DFT results

According to Stillinger-Weber (force field), ordered Cd0.6Zn0.4S0.6Se0.4 in R3m, No. 160 (under uniaxial strain of -1.5% in the [1-100] direction) has an energy relative to the unstrained cell of 1.707 meV/atom and a uniaxial stress, positive in tension of -1.504 GPa. According to DFT-PBEsol, NbTiCrN3 in P-3m1, No. 164 (under uniaxial strain of +2.4% in the [0001] direction) (remark: doubtful) has an energy relative to the unstrained cell of 4.254 meV/atom.